Calculated properties

Q: What does HSE06 on r²SCAN geometries give for an O atom (bonded to 3 Ga; 3.72 Å from the defect) at interstitial H (charge +1; as a hydroxyl; nearest metals Ga at 2.4 Å, Ga at 2.6 Å, In at 2.7 Å, Ga at 2.8 Å and Ga at 3.0 Å) in amorphous In-Ga-Zn oxide (In:Ga:Zn = 2:3:1) (remark: such values missed their lab check; a learned potential made the glass)?
A: The ¹⁷O QCC (C_Q) is 5.70 MHz.

Task: estimate the LAK on r²SCAN geometries result for an In atom (bonded to 6 O; 2.73 Å from the defect) at interstitial H (charge +1; as a hydroxyl; nearest metals In at 2.5 Å, In at 2.7 Å, In at 2.7 Å, In at 2.8 Å and In at 2.9 Å) in amorphous In-Ga oxide (In:Ga = 2:1) (remark: such values missed their lab check, which had only other elements; a learned potential made the glass).
Answer: ¹¹⁵In quadrupole coupling C_Q (eQV_zz/h) -244 MHz

Task: estimate the r2SCAN result for ordered Cu-for-Ru substitution (1 per 16 Ru sites) in Ru (space group P6_3/mmc, no. 194) (neutral Ru15Cu supercell, space group P-6m2, uniaxial tension along [0001], all other stress components relaxed) (remark: run without spin, though a magnetic state lies lower at the highest stress).
Answer: interatomic distance for the most elongated Ru–Ru neighbor pair under 0% tensile strain 2.634 Å, interatomic distance for the most elongated Ru–Ru neighbor pair under 1% tensile strain 2.649 Å, interatomic distance for the most elongated Ru–Ru neighbor pair under 2.5% tensile strain 2.672 Å, interatomic distance for the most elongated Ru–Ru neighbor pair under 5% tensile strain 2.716 Å, interatomic distance for the most elongated Ru–Ru neighbor pair under 7.5% tensile strain 2.776 Å and interatomic distance for the most elongated Ru–Ru neighbor pair under 8.8% tensile strain 2.838 Å

Q: What does r2SCAN give for interstitial As in zinc-blende GaAs (space group F-43m) (net spin 1 μB at charge 0 and 0 μB at charge -1, in a metastable form at charge 0) (remark: such energies were too low in their lab check)?
A: The vertical photoionisation energy for electron release from charge state -1 is 0.51 eV and the classical (Franck-Condon) emission energy for radiative hole capture at charge -1 is 0.45 eV.

Q: What does harmonic transition-state theory on r²SCAN+rVV10//rev-vdW-DF2 give for the reaction ZrCpCl3* + SiH3* → ZrCpCl2* + SiH3Cl* on Si-terminated ZrSi2(021) (axes c < a < b) (remark: the same calculation in rev-vdW-DF2 missed its lab check on barriers)?
A: The log₁₀(k_1/s⁻¹), forward step, per site with θ = 1 for each adsorbed reactant, T = 200 °C is 0.1, the log₁₀(k_1/s⁻¹), forward step, per site with θ = 1 for each adsorbed reactant, T = 300 °C is 2.2, the log₁₀(k_1/s⁻¹), forward step, per site with θ = 1 for each adsorbed reactant, T = 400 °C is 3.7 and the log10 k_b (s⁻¹ per site, unit coverages) at 300 °C is 7.1.

Task: estimate the r2SCAN result for InSb (F-43m) with P on 3.12% of the Sb sites (4.5×10²⁰ cm⁻³) (periodic array of neutral dopants, at the undoped r2SCAN+rVV10 lattice, site symmetry -43m) (remark: not checked against measurements).
Answer: mean P nearest-neighbour bond length 2.616 Å, displacement of the P atom from its ideal lattice site 0.00 Å and mean nearest-neighbour distance at the substitution site in the pristine host 2.824 Å

Task: estimate the LAK with a full core hole on r²SCAN geometries result for an O atom (neighbours Zn at 1.95 Å (which has 4 O), Zn at 2.00 Å (4 O), Zn at 2.02 Å (4 O), In at 2.13 Å (5 O)) in a-InZnO (In:Zn = 1:1) (defect-free, melt-quenched sample 7, broadened by 1 eV, energy scale aligned to the experimental peak of ZnO) (remark: not checked against measurements; a learned potential made the glass).
Answer: absolute height of the 1st of 3 peaks in the oxygen K-edge absorption spectrum 0.99 Mb, O K-edge XAS peak cross-section (peak 2 of 3) 0.77 Mb and σ_peak (O K-edge XAS, peak 3 of 3) 0.44 Mb

Task: estimate the G0W0@ωB97X-D3(BJ)//ωB97X-D3(BJ) result for gaseous Si(OH)2(OEt) (name: ethoxodihydroxosilicon) (remark: not checked against measurements).
Answer: vertical ionization energy from occupied level 19 (counted from the HOMO, degenerate levels as one) 31.2 eV and vertical ionization energy from occupied level 20 (counted from the HOMO, degenerate levels as one) 31.8 eV

Q: What does r²SCAN with semicore states give for an In atom (bonded to 6 O at 2.05 to 2.40 Å) in a-InGaZnO (In:Ga:Zn = 1:4:1) (no defects, quench #5) (remark: such values missed their lab check, which had only other elements; a learned potential made the glass)?
A: The ¹¹⁵In quadrupole coupling C_Q (eQV_zz/h) is -299 MHz.

Q: What does harmonic transition-state theory on optB88-vdW//rev-vdW-DF2 give for the reaction Al(iPr-amd)(CH3)2* → Al(CH3)2* + iPr-amd* on Al/Cu-terminated θ-CuAl2(101) (iPr-amd: N,N'-diisopropylacetamidinate) (remark: the same calculation in rev-vdW-DF2 missed its lab check on barriers)?
A: The log₁₀ of the forward rate constant k_f (s⁻¹) at 200 °C is 10.8, the log₁₀ of the forward rate constant k_f (s⁻¹) at 300 °C is 11.1, the log₁₀ of the forward rate constant k_f (s⁻¹) at 400 °C is 11.4, the log10 k_b (s⁻¹ per site, unit coverages) at 300 °C is 8.5 and the base-10 logarithm of the reactive sticking coefficient at 300 °C is -0.1.

Q: What does rev-vdW-DF2 give for the saddle-point geometry for F migrating into the stepped Rh(211) surface (1.4 fluorine atoms nm⁻², on the path linking the energetically preferred shallow (≤ 2.15 Å) and deeper (2.15–4.3 Å) subsurface positions) (remark: the saddle leads to a state with a displaced host atom)?
A: The perpendicular height of fluorine measured from the outermost atoms of the clean surface is -2.82 Å, the shortest d(F–Rh) is 2.03 Å and the F Bader charge is -0.64 e.

Task: estimate the PBEsol on HSE06 geometries result for P on Ge's site next to P on Si's site in zinc-blende SiGe (space group F-43m) (an ordered alloy, charge +1, spin 1/2, about C3v symmetry, nucleus: Ge with 1 P at 2.38 Å and 3 Si at 2.39 to 2.41 Å, 2.38 Å from the atom with the most spin, mean of 3 alike) (remark: the isotropic part lacks core polarization).
Answer: ⁷³Ge Fermi contact hyperfine interaction 0.11 MHz and anisotropic ⁷³Ge hyperfine coupling constant b (A∥ = a + 2b) -0.91 MHz